We ran optB88-vdW on a nanosheet of CdSe (remark: doubtful) and found that its ionization energy is 6.3 eV. We ran LDA on tetragonal Ni<sub>5</sub>Fe<sub>2</sub>Mn<sub>3</sub> [P4/mmm, No. 123] and found that its magnetization M is 1.9 μB/atom. We ran SevenNet-0 (machine-learned potential) on rhombohedral Bi<sub>2</sub>PdPtLa<sub>2</sub> [R3m, No. 160] (remark: without LO-TO splitting) and found that its ω<sub>max</sub>(Γ) is 111 cm^-1. When orthorhombic NbZr<sub>2</sub>Ge<sub>6</sub> [C222, No. 21] is calculated with LDA, the atomic volume is 17 A^3/atom.